Computed values

Compound & Symmetry & System & Functional & Remark & Isotropic ¹⁷O hyperfine coupling a [MHz] & Axial ¹⁷O hyperfine coupling b (A∥ = a + 2b) [MHz] & Quadrupole coupling eQVzz/h of ¹⁷O [MHz] & Net spin on the atom (in its Voronoi cell) [electrons] \\
\hline
HfO2 & Pca21 & C on O's site next to Zr on Hf's site, charge +1, spin 1/2, on the O site with 4 Hf at a mean 2.18 Å, about C1 symmetry, nucleus: O with 1 C at 1.43 Å, 3 Hf at 2.13 to 2.74 Å and 1 Zr at 2.18 Å, 1.43 Å from the atom with the most spin & PBEsol on HSE06 geometries & the electron may be partly the host's own & -5.00 & -18.2 & -7.30 & 0.109 \\